Computed values

Q: What does transition-state theory on optB88-vdW//r2SCAN+rVV10 give for (1-ethyl-1,4-cyclohexadiene)(ethylbenzene)ruthenium adsorbed on a full inhibitor layer of acetic acid (bound by AcOH + OH* → C2H3O2* + H2O; 3.4 per nm²), less one molecule per cell, on amorphous SiO2 with 4.1 OH per nm² (1.45 nm² cell) (remark: not checked against measurements; crowded by its periodic images; one patch of a glass that a learned potential made; the slab has a lower form; with estimated vibrations)?
A: The Arrhenius activation energy of molecular desorption (250 °C) is 1.04 eV, the log10 of the rate constant of molecular desorption in s⁻¹ (150 °C) is 6.6, the log10 of the rate constant of molecular desorption in s⁻¹ (250 °C) is 9.0 and the log10 of the rate constant of molecular desorption in s⁻¹ (350 °C) is 10.6.